- AlBa2 (010) (C2/m), 9.1 Å thick film: DFT-HSE06 calculated band gap 0.00 eV
- Ba2Sc2CuAgSe6 (Pm): DFT (LDA) calculated band gap 0.51 eV